DFT results

According to r²SCAN, Cs₄Au₂AsP [Amm2] has an enthalpy of formation of -0.6 eV/atom.

At the r²SCAN level, TaWO₅ [C2/c] shows an enthalpy of formation of -2.6 eV/atom.

At the SOGGA level, TiMo₃S₂Se₄Te₂ [P3m1] (remark: doubtful: it includes the strain energy of another functional's geometry) shows an enthalpy of formation of -0.7 eV/atom.

At the PET-OMat-S (machine-learned potential) level, ZrCo₆Ge₆ [P6/mmm] shows an enthalpy of formation of -0.3 eV/atom.